HSE06 hybrid DFT run on rutile SnO2, Pt dopant on a Sn site, charge +1, spin 1/2, about D2h symmetry, nucleus: Sn with 6 O at 2.06 to 2.07 Å, 5.87 Å from the atom with the most spin, mean of 4 alike (remark: the isotropic part lacks core polarization) finished: isotropic ¹¹⁹Sn hyperfine coupling a = 2.33 MHz, axial ¹¹⁹Sn hyperfine coupling b (A∥ = a + 2b) = -0.07 MHz